Q: What does rev-vdW-DF2//r2SCAN+rVV10 give for the ligand transfer F* + In(CH3)3 → CH3* + InF(CH3)2, which hands CH3 to a top Zr atom (originally bonded to 6 F) on β-ZrF4(100) (1.54 nm² cell) (remark: not checked against measurements)?
A: The energy of the most stable bound configuration located relative to reactants at infinite separation is -1.10 eV and the energy change from the most tightly bound state found to the separated products is 2.16 eV.

Q: What does ωB97M-V//r2SCAN+rVV10 give for the ligand transfer F* + BCl3 → Cl* + BFCl2, which hands Cl to a top Cd atom (originally bonded to 7 F) on CdF2(111) surface (1.50 nm² cell) (remark: not checked against measurements)?
A: The energy of the most stable bound configuration located relative to reactants at infinite separation is -2.86 eV and the energy change from the most tightly bound state found to the separated products is 1.48 eV.

Q: What does RPBE//r2SCAN+rVV10 give for the ligand transfer F* + BBr3 → Br* + BFBr2, which hands Br to a top Al atom (originally bonded to 6 F) on sixfold-coordinated site on the α-AlF3 (01-12) surface (1.92 nm² cell) (remark: not checked against measurements)?
A: The energy of the most stable bound configuration located relative to reactants at infinite separation is -0.11 eV and the energy change from the most tightly bound state found to the separated products is -0.02 eV.

Q: What does ωB97M-V//r2SCAN+rVV10 give for the ligand transfer F* + AlCl(CH3)2 → CH3* + AlFCl(CH3), which hands CH3 to a top Sc atom (originally bonded to 6 F) on ScF3(100) at its sixfold site (1.62 nm² cell) (remark: not checked against measurements)?
A: The energy of the most stable bound configuration located relative to reactants at infinite separation is -2.73 eV and the energy change from the most tightly bound state found to the separated products is 3.38 eV.